{"compound": "monoclinic CsGeH", "space_group": "P2_1/m, no. 11", "method": "GGA-PBEsol", "S-wave velocity of the polycrystalline material [km/s]": 1.276, "elastic Debye temperature θD [K]": 141.4}
{"compound": "tetragonal Cs2H5In", "space_group": "P4/mmm, no. 123", "method": "vdW-DF3-opt1", "formation energy [eV atom⁻¹]": -0.2}
{"compound": "rhombohedral CuSSbSi", "space_group": "R3m, no. 160", "method": "r²SCAN", "theoretical lowest direct band-gap energy E_dir [eV]": 1.166}
{"compound": "tetragonal Br5ClRb2Ti", "space_group": "I4mm, no. 107", "method": "PET-OMAD-S (machine-learned potential)", "lowest q = 0 optical phonon frequency ν_opt (minus sign if imaginary) [1/cm]": 18.09}